DFT results

| Crystal | Space group | System | Theory | Remark | Result |
|---|---|---|---|---|---|
| C₆H₆* → c-[CCHCHCHCHCH]* + H* step on the Rh(211) slab | - | - | harmonic transition-state theory on r2SCAN+rVV10//rev-vdW-DF2 | the same calculation in rev-vdW-DF2 missed its lab check on barriers; the slab's lower magnetic state isn't used | log10 of the forward rate constant in s⁻¹ (200 °C) 6.8; log10 of the forward rate constant in s⁻¹ (300 °C) 7.9; log10 of the forward rate constant in s⁻¹ (400 °C) 8.8; log10 of the backward rate constant in s⁻¹ (300 °C, per site at unit coverages) 6.7; log10 of the reaction probability per collision from the gas (300 °C) 0.0 |
| SiI3 adsorbed on Ru/Si-terminated CsCl-type RuSi(110) | - | - | r2SCAN+rVV10//rev-vdW-DF2 | the same calculation in rev-vdW-DF2 missed its lab check | formation energy (against HI(g), SiH4(g) and H2(g)) -4.59 eV |
| polar orthorhombic (Pca21) Hf₀.₇₅Zr₀.₂₅O₂ with La on 6.25% of the cation sites and compensating vacancies on 1.56% of the O sites | - | stress-free, one quasi-random Hf23Zr7La2O63 cell | r²SCAN | not checked against measurements | Hill bulk modulus 200 GPa; Hill shear modulus 102 GPa |
| gas-phase reaction Sb(OEt)3 → Sb(OEt)2 + OEt | - | - | ωB97M(2)//PBE0-D3(BJ) | not checked against measurements | bond dissociation enthalpy at 298 K 327.4 kJ/mol |
| H-terminated Ge(100)-(2×1), one H per surface dimer atom | - | reaction Ge2H6 → GeH3* + GeH3*, 1.28 nm² cell, gas at 10 Pa | transition-state theory on r2SCAN+rVV10 | this method missed its lab check on sticking probabilities; with estimated vibrations | log10 of the net rate per site in s⁻¹, ignoring competing reactions (150 °C) -25.5; log10 of the net rate per site in s⁻¹, ignoring competing reactions (250 °C) -20.5; log10 of the net rate per site in s⁻¹, ignoring competing reactions (350 °C) -17.1; log10 of the net rate per site in s⁻¹, ignoring competing reactions (450 °C) -14.6 |
| polar orthorhombic (Pca21) Hf0.5Zr0.5O2 with Ce on 6.25% of the cation sites | - | (001) film at +1% biaxial strain, one quasi-random Hf15Zr15Ce2O64 cell, uniform polarization reversal with oxygen crossing the cation planes, through Pbcm | r²SCAN | the same calculation in r2SCAN+rVV10 missed its lab check; real films switch at far lower fields | intrinsic coercive field from the path's steepest slope (forward) 15.9 MV/cm; intrinsic coercive field from the path's steepest slope (backward) 15.9 MV/cm |
| amorphous SiO2 with 4.1 OH per nm² | - | reaction [C5H13O2Si]* + Ru(PhEt)(Et-chd) → [C5H13O2Si]Ru(PhEt)* + Et-chd (Ru(PhEt)(Et-chd) = (1-ethyl-1,4-cyclohexadiene)(ethylbenzene)ruthenium) at a full inhibitor layer of trimethoxy(propyl)silane (bound by Si(nPr)(OMe)3 + H* → SiC5H13O2* + CH4O; 2.8 per nm²), less one molecule per cell,, 1.45 nm² cell | optB88-vdW//r2SCAN+rVV10 | not checked against measurements; one patch of a glass that a learned potential made; the separated products may be too high; the slab has a lower form | reaction energy (from the separated reactants to the separated products) 2.08 eV |
| Ga | Cmcm | (100) top surface, current along [001], single crystal with fully diffuse surfaces | r2SCAN + a Boltzmann size-effect model | not checked against measurements; the lattice has imaginary phonons at 295 K in one or more functionals | square-wire resistivity at 295 K (5 nm wide) 19.2 μΩ cm; square-wire resistivity at 295 K (10 nm wide) 13.3 μΩ cm; square-wire resistivity at 295 K (20 nm wide) 10.3 μΩ cm |